Computed values

When an O atom (neighbours Zn at 2.07 Å (which has 4 O), In at 2.14 Å (6 O), In at 2.18 Å (5 O), In at 2.25 Å (5 O)) in amorphous indium-zinc oxide (2:1 In:Zn) (quenched structure 3, no defects) is calculated with r2SCAN (remark: not checked against measurements; a learned potential made the glass), the initial-state chemical shift of the O 1s binding energy from its mean in the defect-free film is 0.49 eV.
When Hg on Si's site in beta-Si3N4 (P63/m) (charge -3, spin 1/2, about Cs symmetry, nucleus: N with 2 Si at 1.65 Å and 1 Hg at 2.21 Å, 2.21 Å from the atom with the most spin) is calculated with HSE06 (remark: this charge is never the stable one), the spin-up minus spin-down p occupation in the atom's PAW sphere is 0.102 electrons.
When W_Co at the CoSi2(111) (Si-terminated)/bilayer-graphene coincidence interface (solute coverage of one atom per 1.10 nm², surface unit cells matched 3:7, relative rotation 10.9°, 0.1% and 0.1% strain on graphene) is calculated with r²SCAN+rVV10 (remark: not checked against measurements; an idealized interface, with no sites tried inside the graphene), the free-surface segregation energy from its most stable form, off the lattice sites beside an empty Co site, in bulk CoSi2 (negative if bound) (solute on the CoSi2 fracture surface) is -0.71 eV.
We ran HSE06-D3(BJ)//r²SCAN+rVV10 on the ligand transfer F* + GaCl3 → Cl* + GaFCl2, which hands Cl to a top Ga atom (originally bonded to 3 F and 2 O) on fluorinated β-Ga2O3 (010) surface with an F coverage of 11.6 nm⁻² (1.37 nm² supercell) (remark: not checked against measurements; the ligand ends on another atom; the surface is metastable, as it has a lower form) and found that its reaction energy from the strongest-bound state located to the separated products is 2.01 eV.
When an interstitial N2 molecule in a-GaZnO with Ga:Zn = 1:1 (averaged over sites lining the voids) is calculated with HISS (remark: a learned potential made the glass; not checked against measurements; a lower hop is often missed; one hop doesn't show how mobile it is), the barrier height of the easiest single hop of N2 to a new site, charge state 0 is 1.63 eV.
We ran r²SCAN+rVV10 on the reaction O-H* + Ti(NMe2)4 → O-Ti(NMe2)3* + HNMe2 (first ligand exchange) on Si(111), with one OH on each top Si atom (cell area 1.15 nm²) and found that its post-reaction bond distance R(Ti-O) of the newly formed bond is 1.86 angstrom.
We ran harmonic transition-state theory on rev-vdW-DF2 on the dissociation Si3H8* → SiH3SiHSiH3* + H* on the mixed Ru/Si-terminated RuSi(110) surface (CsCl structure) precovered with 6.2 CO per nm² (supercell area of 0.97 nm²) (remark: this method missed its lab check on clean surfaces' barriers; an adsorbed state may be short-lived; the barrier may be too high, as the path starts above the reactants' lowest state) and found that its base-10 logarithm of the per-site reverse rate constant in s⁻¹ at 300 °C and unit coverages is 4.7.
We ran DD-PBE0 on HSE06 geometries on Nb on Zr's site next to a vacancy of O in monoclinic ZrO2 (P21/c) (charge 0, spin 1/2, on the O site with 4 Zr at a mean 2.21 Å, about C1 symmetry, nucleus: Zr with 6 O at 2.04 to 2.25 Å, 3.46 Å from the atom with the most spin) and found that its ∫(ρ↑ − ρ↓) dV over the atom's Voronoi cell is 0.005 electrons.
When interstitial Ag in HfZrO4 (P-1) (an ordered alloy) is calculated with DD-RSH-CAM, the shortest Ag–O bond length, q = +3 is 1.94 angstrom, the shortest Ag–O bond length, q = +2 is 2.05 angstrom, the shortest Ag–O bond length, q = +1 is 2.13 angstrom and the shortest Ag–O bond length, q = -1 is 2.12 angstrom.
When an O atom (bonded to 3 In; 3.33 Å from the defect) at interstitial H (charge -1; as H on metal; nearest metals In at 1.8 Å, In at 2.1 Å, In at 2.8 Å, In at 2.9 Å and In at 3.5 Å) in amorphous In-Ga oxide (In:Ga = 3:1) is calculated with LAK on r²SCAN geometries (remark: such values missed their lab check; a learned potential made the glass; usually not the lowest form at this charge), the C_Q(¹⁷O) is 4.51 MHz.
We ran r2SCAN on an O atom (bonded to 1 In and 2 Ga; 2.71 Å from the defect) at an O vacancy holding one H (charge +1; as H on metal; the missing O was bonded to 1 In and 2 Ga; nearest metals Ga at 2.0 Å, In at 2.1 Å, Ga at 2.2 Å, Ga at 3.1 Å and In at 3.6 Å) in non-crystalline In–Ga–Zn oxide with [In]:[Ga]:[Zn] = 1:4:1 (remark: not checked against measurements; a learned potential made the glass; without the cell's charged background, about 0.2 eV higher per unit of positive charge; with the core hole its sign may differ) and found that its initial-state chemical shift of the O 1s binding energy from its mean in the defect-free film is -0.41 eV and its initial-state ΔBE(O 1s) vs. the same atom without the defect is -0.66 eV.
We ran harmonic transition-state theory on RPBE//rev-vdW-DF2 on the dissociative step Si2Cl6* → 2 SiCl3* on the Si-terminated CoSi2(111) slab precovered to 8.1 Cl nm⁻² (supercell area of 1.12 nm²) (remark: the barrier may be too high, as the path starts above the reactants' lowest state; the layer rearranges into a higher form than its reference, and a lower one may exist; only an estimate, as no saddle converged; may be too fast, as any rise to the separated fragments isn't counted; further bonds break past the saddle) and found that its log10(s_r) at 300 °C, with s_r the reactive sticking coefficient without blocking by the layer is -81.5.